ZrN [#225] (tensile axis ∥ [111], all other σij = 0) was studied in r2SCAN meta-GGA (remark: past the first instability in r2SCAN), where its shortest Zr-N distance (among the unstrained crystal's neighbours, at the highest stress) equals 2.6 Å and its longest Zr-N distance (among the unstrained crystal's neighbours, at the highest stress) equals 2.60 Å.